Simulation summary

Within r2SCAN+rVV10 with HSE06 band edges, rock-salt magnesium oxide (100) grown on hexagonal SrCuAs(10-10) is found to have a valence band offset (MgO relative to SrCuAs) of -3.81 eV and a conduction band offset (MgO relative to SrCuAs) of 2.36 eV.
cubic scandium antimonide (100) grown on rock-salt magnesium oxide (100) was studied in r2SCAN+rVV10 (remark: this method failed a lab check: work of separation), where its work of separation equals 0.738 J m⁻².